transition-state theory on optB88-vdW//r²SCAN+rVV10 run on bare Mo(110) surface, reaction SiH3(NiPr2) → SiH3* + NiPr2* (SiH3(NiPr2) = (diisopropylamino)silane) at a full inhibitor layer of butanethiol (bound by BuSH → C4H9S* + ½ H2; 5.9 per nm²), surface cell area 1.54 nm², p = 10 Pa (remark: not checked against measurements; a structure isn't fully relaxed; from a constrained structure, not a true saddle; the inhibitors move aside, over an unknown barrier; with estimated vibrations) finished: lg(k/s⁻¹) for the reaction starting from the adsorbed state, 250 °C = -48.5
transition-state theory on optB88-vdW//r²SCAN+rVV10 run on amorphous Si₃N₄ surface with 4.3 NH₂ nm⁻² and 4.3 NH nm⁻², reaction N-H* + HfCp2Cl2 → N-Hf(C5H5)2Cl* + HCl (HfCp2Cl2 = dichlorobis(cyclopentadienyl)hafnium) at a full inhibitor layer of acetic acid (bound by AcOH + NH2* → C2H3O2* + NH3; 4.3 per nm²), less one molecule per cell,, surface cell area 1.16 nm², p = 10 Pa (remark: not checked against measurements; its edge-sharing tetrahedra may be unusually reactive; one patch of a glass that a learned potential made; the slab has a lower form; with estimated vibrations) finished: lg(k/s⁻¹) for the reaction starting from the adsorbed state, 250 °C = -17.2
transition-state theory on optB88-vdW//r²SCAN+rVV10 run on amorphous HfO₂ film surface with an areal OH density of 6.7/nm², reaction O-H* + HfI4 → O-HfI3* + HI at a full inhibitor layer of butylphosphonic acid (bound by BuPO3H2 + OH* → PC4H10O3* + H2O; 3.3 per nm²), less one molecule per cell,, surface cell area 1.19 nm², p = 10 Pa (remark: not checked against measurements; from a constrained structure, not a true saddle; one patch of a glass that a learned potential made; the products lie above the transition state; with estimated vibrations) finished: lg(k/s⁻¹) for the reaction starting from the adsorbed state, 250 °C = 3.7
transition-state theory on optB88-vdW//r²SCAN+rVV10 run on amorphous Al₂O₃ film surface with an areal OH density of 7.2/nm², reaction HfCp2Cl2 → Hf(C5H5)2Cl* + Cl* (HfCp2Cl2 = dichlorobis(cyclopentadienyl)hafnium), surface cell area 1.11 nm², p = 10 Pa (remark: r2SCAN+rVV10 missed its lab check on sticking probabilities; one patch of a glass that a learned potential made; the slab has a lower form) finished: lg(k/s⁻¹) for the reaction starting from the adsorbed state, 250 °C = 10.9
transition-state theory on HSE06-D3(BJ)//r²SCAN+rVV10 run on amorphous SiO₂ film surface with an areal OH density of 4.1/nm², reaction APTES → C9H22NO3Si* + H* (by N-H scission, opening one of the surface's Si-O bonds; APTES = (3-aminopropyl)triethoxysilane), surface cell area 1.45 nm², p = 10 Pa (remark: r2SCAN+rVV10 missed its lab check on sticking probabilities; a lower path may exist; one patch of a glass that a learned potential made; the slab has a lower form; with estimated vibrations) finished: lg(k/s⁻¹) for the reaction starting from the adsorbed state, 250 °C = 1.2
transition-state theory on optB88-vdW//r²SCAN+rVV10 run on amorphous Ta₂O₅ film surface with an areal OH density of 4.7/nm², reaction MoCl5 → MoCl4* + Cl* at a full inhibitor layer of aniline (bound by aniline + OH* → C6H6N* + H2O; 3.9 per nm²), less one molecule per cell,, surface cell area 1.27 nm², p = 10 Pa (remark: not checked against measurements; an unconfirmed saddle; one patch of a glass that a learned potential made; the adsorbed precursor is ionized, so this holds only at about one per cell; the slab has a lower form; with estimated vibrations) finished: lg(k/s⁻¹) for the reaction starting from the adsorbed state, 400 °C = 7.0
transition-state theory on optB88-vdW//r²SCAN+rVV10 run on Si(100) (2×1) reconstructed surface with every dimer atom capped by one Cl, reaction GeH4 → GeH3* + H* (opening one of the surface's Si-Si bonds), surface cell area 1.18 nm², p = 10 Pa (remark: r2SCAN+rVV10 missed its lab check on sticking probabilities; an approximate top, which may be no true saddle) finished: lg(k/s⁻¹) for the reaction starting from the adsorbed state, 250 °C = -7.9
transition-state theory on ωB97M-V//r²SCAN+rVV10 run on Si₀.₅Ge₀.₅(100)-(2×1):H (1 H per dimer atom), reaction Ge-H* + Si2H6 → Ge-SiH2(SiH3)* + H2, surface cell area 1.22 nm², p = 10 Pa (remark: r2SCAN+rVV10 missed its lab check on sticking probabilities; one random arrangement of the alloy) finished: lg(k/s⁻¹) for the reaction starting from the adsorbed state, 250 °C = -9.6
transition-state theory on ωB97M-V//r²SCAN+rVV10 run on hydroxylated monoclinic ZrO₂ (1̄11) surface with a bridging OH density of 4.5 nm⁻², reaction O-H* + Mo(NtBu)2(NMe2)2 → O-Mo(NtBu)(NHtBu)(NMe2)2* (Mo(NtBu)2(NMe2)2 = bis(tert-butylimido)bis(dimethylamido)molybdenum), surface cell area 1.33 nm², p = 10 Pa (remark: r2SCAN+rVV10 missed its lab check on sticking probabilities; includes a rearrangement of the surface) finished: lg(k/s⁻¹) for the reaction starting from the adsorbed state, 250 °C = 8.0
transition-state theory on rev-vdW-DF2//r²SCAN+rVV10 run on bare Ru(0001), reaction Ru(tmm)(CO)3 → Ru(tmm)(CO)2* + CO* (Ru(tmm)(CO)3 = tricarbonyl(trimethylenemethane)ruthenium) at a full inhibitor layer of benzaldehyde (bound by benzaldehyde → C7H5O* + ½ H2; 2.5 per nm²), less one molecule per cell,, 1.57 nm² cell, gas at 10 Pa (remark: not checked against measurements; from a constrained structure, not a true saddle; the inhibitors move aside, over an unknown barrier; the rate leaves out the wait in a deeper state, so may be far too fast; the top may be a constrained point on the way into the layer; with estimated vibrations) finished: lg(k/s⁻¹) for the reaction starting from the adsorbed state, 250 °C = 6.7
transition-state theory on optB88-vdW//r²SCAN+rVV10 run on amorphous MoO₃, OH coverage 4.1 nm⁻² (native MoOx model), reaction HfCpCl3 → Hf(C5H5)Cl2* + Cl* (HfCpCl3 = trichloro(cyclopentadienyl)hafnium), surface cell area 1.46 nm², p = 10 Pa (remark: r2SCAN+rVV10 missed its lab check on sticking probabilities; from a constrained structure, not a true saddle; one patch of a glass that a learned potential made; with estimated vibrations) finished: lg(k/s⁻¹) for the reaction starting from the adsorbed state, 250 °C = 6.5
transition-state theory on rev-vdW-DF2//r²SCAN+rVV10 run on bare Ir(111) surface, reaction Ru(tmm)(CO)3 → Ru(tmm)(CO)2* + CO* (Ru(tmm)(CO)3 = tricarbonyl(trimethylenemethane)ruthenium), surface cell area 1.02 nm², p = 10 Pa (remark: this method missed its lab check on sticking probabilities; the adsorbed molecule has a nearly broken bond) finished: lg(k/s⁻¹) for the reaction starting from the adsorbed state, 250 °C = 6.9
transition-state theory on optB88-vdW//r²SCAN+rVV10 run on bare Cu(111), reaction HBpin → C6H12BO2* + H* (by C-H scission; HBpin = pinacolborane), 0.88 nm² cell, gas at 10 Pa (remark: r2SCAN+rVV10 missed its lab check on sticking probabilities; with estimated vibrations) finished: lg(k/s⁻¹) for the reaction starting from the adsorbed state, 250 °C = -0.8
transition-state theory on optB88-vdW//r²SCAN+rVV10 run on clean TiN(100), reaction InCp → C5H4In* + H* (by C-H scission, on the surface's metal atoms; InCp = (cyclopentadienyl)indium), surface cell area 1.16 nm², p = 10 Pa (remark: r2SCAN+rVV10 missed its lab check on sticking probabilities; its electronic state is in doubt; with estimated vibrations) finished: lg(k/s⁻¹) for the reaction starting from the adsorbed state, 250 °C = -2.8
transition-state theory on rev-vdW-DF2//r²SCAN+rVV10 run on bare W(110) surface, reaction [C2H3O2]* + MoO2Cl2 → Cl* + [C2H3O2]MoO2Cl* at a full inhibitor layer of acetic acid (bound by AcOH → C2H3O2* + ½ H2; 7.4 per nm²), surface cell area 1.48 nm², p = 10 Pa (remark: not checked against measurements; an unconfirmed saddle; the adsorbed precursor is ionized, so this holds only at about one per cell; with estimated vibrations) finished: lg(k/s⁻¹) for the reaction starting from the adsorbed state, 400 °C = -5.0
transition-state theory on optB88-vdW//r²SCAN+rVV10 run on bare Co(0001), reaction [C5H7O2]* + Ru(tmm)(CO)3 → [C5H7O2]Ru(tmm)(CO)2* + CO (Ru(tmm)(CO)3 = tricarbonyl(trimethylenemethane)ruthenium) at a full inhibitor layer of acetylacetone (enol) (bound by Hacac → C5H7O2* + ½ H2; 2.7 per nm²), 1.47 nm² cell, gas at 10 Pa (remark: not checked against measurements; an unconfirmed saddle; with estimated vibrations) finished: lg(k/s⁻¹) for the reaction starting from the adsorbed state, 250 °C = -4.5